When YbPdAl(001) in Pnma, no. 62 (terminated by Yb over Pd) is calculated with r2SCAN, the outer atoms move out from slab middle (Yb) is 0.03 Å.
We ran r2SCAN on MgHgS2(001) in P-4m2, no. 115 (terminated by a half layer of Hg over S) and found that its outer atoms move out from slab middle (Hg) is -1.23 Å.